{"compound": "CuGa₅", "space_group": "Cmmm", "method": "DFT (r2SCAN)", "interband ε2 (3 eV)": 8.1, "interband ε2 (5 eV)": 3.1}
{"compound": "La₂PdPt₃Ge₄", "space_group": "P4̄m2", "method": "DFT (r2SCAN)", "interband ε2 (0.5 eV)": 57, "interband ε2 (0.75 eV)": 51, "interband ε2 (1 eV)": 31, "interband ε2 (1.25 eV)": 24, "interband ε2 (1.5 eV)": 18, "interband ε2 (2 eV)": 11}
{"compound": "SrPt₃Al₉", "space_group": "R32", "method": "DFT (r2SCAN)", "mean Bader charge (Sr) [e]": 1.26, "mean Bader charge (Pt) [e]": -4.56, "mean Bader charge (Al) [e]": 1.45}
{"compound": "Zn₂Co₃O₈", "space_group": "P1̄", "method": "r²SCAN+U", "field gradient Vzz (Zn) [×10²¹ V/m²]": 2.87, "field gradient's asymmetry (Zn)": 0.96, "quadrupole coupling size (Zn) [MHz]": 8.46, "highest NQR line (Zn) [MHz]": 2.25}
{"compound": "LaSnSbO₆", "space_group": "P312", "method": "r²SCAN shifted to the HSE06 gap", "refractive index at 589 nm (across c)": 1.91, "refractive index at 589 nm (along c)": 1.88}
{"compound": "Li₂Sr₄Cd₃P₆", "space_group": "Cmcm", "method": "DFT (r2SCAN)", "hole mass (along a) [m_e]": 0.24, "hole mass (along b) [m_e]": 0.86, "hole mass (along c) [m_e]": 4.8}
{"compound": "ScGaSn", "space_group": "Cmcm", "method": "DFT (r2SCAN)", "permittivity at 633 nm (ε1)": -6.9, "permittivity at 633 nm (ε2)": 23}
{"compound": "Tb₃Si₂S₈I", "space_group": "C2/c", "method": "DFT (r2SCAN)", "field gradient Vzz (Si) [×10²¹ V/m²]": -1.06, "field gradient's asymmetry (Si)": 0.25, "field gradient Vzz (I) [×10²¹ V/m²]": -23.9, "field gradient's asymmetry (I)": 0.16, "quadrupole coupling size (I) [MHz]": 398, "highest NQR line (I) [MHz]": 119}